GGA-PBEsol gives CuAgP2O4 [P1] a me* of 1.57 mₑ. HSEsol gives TlSiP [R3m] a me* of 0.06 mₑ.